When a Zn atom (with a share of the trapped electrons; neighbours O at 1.92 and 1.95 Å; nearest metal Ga at 2.40 Å; 4.44 Å from the defect) at an O vacancy holding one H (charge -1; as H on metal; the missing O was bonded to 2 Ga and 2 Zn; nearest metals Zn at 2.0 Å, Ga at 2.0 Å, Zn at 2.0 Å, Ga at 2.4 Å and Zn at 3.3 Å) in a-InGaZnO<sub>4</sub> is calculated with HSE06 ΔSCF on r2SCAN geometries (remark: not checked against measurements; a learned potential made the glass; metals trap two of the electrons, and in HSE06 such forms are almost never as stable as charge +1; without the cell's charged background, about 0.2 eV higher per unit of positive charge), the core-level Zn 2p binding-energy shift (relative to its element's mean in the defect-free film) is 0.21 eV.